PtTe2 in P-3m1, #164, +0.5% uniaxial deformation along [11-20] | DFT (r2SCAN) | mean transverse strain: -0.251 %
TaMoVCrC2 in P4mm, #99, -2% uniaxial deformation along [110] | DFT (r2SCAN) | mean transverse strain: 0.384 %
Na3WO3F3 in R3, +2.4% uniaxial strain along [0001] | DFT (r2SCAN) | mean transverse strain: -0.561 %
Bi3SbSe2Te4 in R3m, #160, +1.5% uniaxial deformation along [1-100] | r2SCAN+D3(BJ) | mean transverse strain: -0.507 %
AgInSe2 in R-3m, #166, -1.5% uniaxial deformation along [1-100] | DFT (r2SCAN) | mean transverse strain: 0.505 %
InAl2N3 in P3m1, #156, -1.5% uniaxial deformation along [0001] | DFT (r2SCAN) | mean transverse strain: 0.323 %
chalcopyrite CuGaTe2 in I-42d, #122, +0.75% uniaxial deformation along [001] | hybrid DFT (HSE06) | mean transverse strain: -0.263 %
InGa5As6 in P31m, -3% uniaxial strain along [11-20] | hybrid DFT (HSE06) | mean transverse strain: 0.696 %